DFT results

Calculations on La2Cu2AlGa5 (space group Amm2) with MACE-MPA-0 (machine-learned potential) yield an incompressibility of 72 GPa.